Formula & Symmetry & Case & Method & Remark & Adsorption energy of CO by HSE06 [eV] \\
\hline
Mg3Cr2F12 & P-421m & (110) surface & the study of adsorption in HSE06 (starting from r²SCAN's structures) & - & -1.01 \\
Ba3HfTi2O9(10-10) surface & P-3m1 & slab: large & the study of adsorption in HSE06 (starting from r²SCAN's structures) & - & -0.21 \\
CsZr4O3N3(001) surface & P2_1/m & - & the study of adsorption in HSE06 (starting from r²SCAN's structures) & - & -0.09 \\
AgScHfSe2S2(110) surface & P4_122 & slab: large & the study of adsorption in HSE06 (starting from r²SCAN's structures) & - & -0.55 \\
CuInZr2S6(001) surface & P2_1/m & slab: large & the study of adsorption in HSE06 (starting from r²SCAN+rVV10's structures) & - & -0.86 \\
Li8Th3ZrTe12(26-1) surface & C2 & slab: large & the study of adsorption in HSE06 (starting from r²SCAN's structures) & on one of two sides that nearly tie & -0.71 \\
HfZnAs2(100) surface & I-42d & slab: large & the study of adsorption in HSE06 (starting from r²SCAN's structures) & - & -0.96 \\
delafossite AgAlO2(0001) surface & R-3m & slab: large & the study of adsorption in HSE06 (starting from r²SCAN+rVV10's structures) & - & -1.43 \\
Rb4NiPtAs4(100) surface & C2/m & slab: large & the study of adsorption in HSE06 (starting from r²SCAN's structures) & - & -0.36 \\
Ca4HfP2Se3(10-110) surface & R-3m & slab: large & the study of adsorption in HSE06 (starting from r²SCAN+rVV10's structures) & - & -0.66 \\
ZnBeTe2 & P-4m2 & (112) surface & the study of adsorption in HSE06 (starting from r²SCAN's structures) & - & -0.69 \\
PdSiSe3(20-1) surface & C2/m & - & the study of adsorption in HSE06 (starting from r²SCAN+rVV10's structures) & - & 0.02 \\
ordered AgInHf0.5Ti0.5S4(110) surface & P222_1 & slab: large & the study of adsorption in HSE06 (starting from r²SCAN+rVV10's structures) & - & -0.48 \\
AgBiF4(112) surface & I4_1/amd & slab: large & the study of adsorption in HSE06 (starting from r²SCAN's structures) & - & -0.38 \\
V2S3(10-1) surface & P2_1/m & - & the study of adsorption in HSE06 (starting from r²SCAN's structures) & - & -0.63 \\
Ag2MnTeO6(0001) surface & P6_322 & - & the study of adsorption in HSE06 (starting from r²SCAN's structures) & - & -0.73 \\